Cleavage fracture on a (111) plane decorated with Ge_Cu substitutional defects in Cu [Fm-3m] (4.52 Ge per nm² or 1 per 4 primitive cells of the plane, neutral cell, cut between atomic planes 2.06 Å apart) was studied in DFT-r2SCAN (remark: this method missed its lab check), where its segregation energy per Ge atom from the bulk to the relaxed fracture surface (negative for an embrittler) equals -0.87 eV and its relaxed (W_sep − W_sep,pure)/W_sep,pure equals -20.1 %. Cleavage through a sheet of Ge on Al sites in the (111) plane of Al [Fm-3m] (3.63 Ge per nm² or 1 per 4 primitive cells of the plane, neutral cell, cut between atomic planes 2.30 Å apart) was studied in RPBE on rescaled r2SCAN geometries (remark: the same calculation in r2SCAN missed its lab check), where its segregation energy per Ge atom from the bulk to the relaxed fracture surface (negative for an embrittler) equals -0.35 eV and its relaxed (W_sep − W_sep,pure)/W_sep,pure equals -12.9 %.